Simulation summary

[r2SCAN+rVV10] perovskite cell of 8 BaZrO₃ units with co-substitution of 1 Zr by In and 1 O by F, min-energy config. found, stress = 0, SG Pm, axes a_pc ≤ b_pc ≤ c_pc (remark: not checked against measurements; its symmetry isn't settled): lattice parameter a = 4.186 Å, cell length b = 4.197 Å, lattice constant c = 4.211 Å, cell volume divided by the number of formula units = 73.98 Å^3, mean interoctahedral B–X–B bond angle = 173.7 deg
[r2SCAN+rVV10] As-doped layered hexagonal Al₀.₇₅Sc₀.₂₅N, held flat, with As on 4.17% of anion sites, zero stress, one Al₃₆Sc₁₂N₄₆As₂ special quasirandom structure (SQS) (remark: not checked against measurements): lattice parameter a = 3.422 Å, c = 4.357 Å
[DFT-LDA] Ca-substituted ZnO in the layered hexagonal phase, kept flat, with Ca at 25% cation-site occupancy, lattice-matched in plane to wurtzite (0001), biaxially strained by +2%, one SQS supercell (Zn₃₆Ca₁₂O₄₈) (remark: not checked against measurements): lattice parameter a = 3.390 Å, c = 4.671 Å
[r2SCAN meta-GGA] rock salt ZnO with Ga on 12.5% of the cation sites and compensating vacancies on 6.25% of the cation sites, stress-free, one quasi-random Zn39Ga6O48 cell: lattice parameter a = 4.252 Å